With r2SCAN, we obtain for a neutral vacant Ag site in Ca2Pd3Ag [P63/mmc] (36-atom simulation cell) a density of states within about 0.4 eV of the Fermi level of 0.382 states/eV per atom.